Compound	Case	Theory	Remark	Kinetic energy of the scattered C [eV]	Ratio of outgoing to incoming kinetic energy for scattered carbon [%]	Final polar angle of the scattered C atom relative to the surface normal [degrees]	Change in flight direction of the C projectile on reflection [degrees]
pristine Si(100) in the p(2×2) asymmetric-dimer structure	one impact of a neutral 25 eV C atom, at normal incidence, aiming point 0.1 Å from the highest Si atom, line of incidence 0.10 Å from surface Si and 1.82 Å from Si at a depth of 1.4 Å, substrate at 0 K	r2SCAN molecular dynamics	not checked against measurements; one trajectory, not a mean	3.98	15.9	24	156